crystal  symmetry  case  theory  remark  result
Ca3Ni7Si2  R-3m  -  r2SCAN meta-GGA  -  ρ 5.57 g/cm3; signed distance to the hull of all other phases (positive above) 21 meV/atom; E$_{coh}$ per atom 4.39 eV/atom; density of states at the Fermi level 0.46 per eV per atom
TlZrF$_5$  P2$_1$/c, no. 14  -  r2SCAN meta-GGA  -  calculated direct band gap 5.27 eV
PbF$_2$  Fm-3m, no. 225  -  r²SCAN's harmonic phonons, and in part a learned potential's expansion of a structure that it relaxed and DFT didn't  -  band gap shift due to zero-point motion, with phonons from r2SCAN -831 meV; E$_g$(300 K) − E$_g$(static) with r2SCAN phonons -1240 meV; temperature coefficient of the bandgap dE_g/dT around 300 K using r2SCAN phonons -2.392 meV/K
BaVS3  P63/mmc  -  r2SCAN meta-GGA  -  maximum local moment m$_{max}$ 1.01 Bohr magnetons; magnetization 0.11 T; magnitude of the spin polarization at the Fermi level 97 %; energy change from FM to the most stable non-FM ordering 5 meV per magnetic atom
YNi$_3$Be$_2$  P6/mmm, no. 191  -  r2SCAN meta-GGA  -  calculated bandgap energy 0.00 eV
As$_6$O$_5$Cl$_8$  P1, no. 1  -  r²SCAN+D4  -  net magnetization 0.00 μ_B/atom
AlB$_3$O$_6$  C2, no. 5  -  r2SCAN meta-GGA  -  E$_f$ -2.69 eV/atom
La$_2$Os$_2$I  P6$_3$/mmc, no. 194  -  r²SCAN+rVV10  the magnetic order is undecided  net magnetization 0.00 μ_B/atom
Tl$_2$Ba$_2$Se$_3$  R-3m, no. 166  -  r²SCAN+rVV10  -  volume per atom 34.1 Å³/atom
K$_2$PdO$_2$  Immm, no. 71  -  HSE06 hybrid DFT  -  calculated direct band gap 3.55 eV
LaPt$_3$Ag$_2$  P6/mmm, no. 191  -  r2SCAN meta-GGA  -  net magnetization 0.00 μ_B/atom
CsNaRuO$_3$  Cmcm, no. 63  -  r2SCAN meta-GGA  -  net magnetization 0.00 μ_B/atom
Al$_2$VO$_4$(PO$_4$)  C2, no. 5  -  r²SCAN+U  -  elastic shear modulus 24.1 GPa; modulus of elasticity in tension 36 GPa
YInCl$_4$  P2/c, no. 13  -  G0W0 with the Bethe-Salpeter equation (from r²SCAN)  estimated for the indirect exciton, with the direct one at 5.05 eV  calculated optical band gap (G0W0-BSE) 4.91 eV
Au$_2$NbSe$_2$  Pm, no. 6  treated as non-magnetic  r2SCAN meta-GGA  -  ρ 10.29 g/cm3; E$_{coh}$ per atom 4.13 eV/atom; density of states at the Fermi level 0.42 per eV per atom
VFeCoBe  R-3m, no. 166  -  DFT (PBEsol)  -  E$_f$ -0.35 eV/atom